| Crystal | Case | Method | net spin within the atom's Voronoi cell [electrons] |
|---|---|---|---|
| baddeleyite-type hafnium oxide | Ti–Sn complex (Ti_Hf–Sn_Hf), charge +1, spin 1/2, about C1 symmetry, nucleus: Sn with 7 O at 2.03 to 2.37 Å, part of the defect, 2.27 Å from the atom with the most spin | PBEsol on HSE06 geometries | -0.004 |